| Formula | Case | Method | Remark | Result |
|---|---|---|---|---|
| a-SiO₂ with a surface OH coverage of 4.1 per nm² | reaction O-[C5H13O2Si]* + MoF6 → O-MoF5* + [C5H13O2Si]F at a full inhibitor layer of trimethoxy(propyl)silane (bound by Si(nPr)(OMe)3 + H* → SiC5H13O2* + CH4O; 2.8 per nm²), 1.45 nm² cell | r2SCAN+rVV10 | an unconfirmed saddle; one patch of a glass that a learned potential made; the slab has a lower form | q_Bader of the reacting O atom at the transition state -1.46 e; q_Bader of the reacting Si atom at the transition state 3.21 e; q_Bader of the reacting Mo atom at the transition state 3.17 e; q_Bader of the reacting F atom at the transition state -0.74 e |
| bare noncrystalline Al₂O₃ | reaction MoCl5 → MoCl4* + Cl* at a full inhibitor layer of (dimethylamino)trimethylsilane (bound by SiMe3(NMe2) → SiC4H12N* + CH3*; 0.9 per nm²), 1.11 nm² cell | r2SCAN+rVV10 | an unconfirmed saddle; one patch of a glass that a learned potential made | q_Bader of the reacting O atom at the transition state -1.65 e; q_Bader of the reacting Al atom at the transition state 2.56 e; q_Bader of the reacting Mo atom at the transition state 2.19 e; q_Bader of the reacting Cl atom at the transition state -0.47 e |
| bare amorphous HfO2 | reaction HfCl4 → HfCl3* + Cl* (dissociative adsorption), 1.19 nm² cell | r2SCAN+rVV10 | one patch of a glass that a learned potential made; charges from the smooth valence density | Bader partial charge q of the O reaction center in the transition state -1.32 e; Bader partial charge q of the Cl reaction center in the transition state -0.67 e |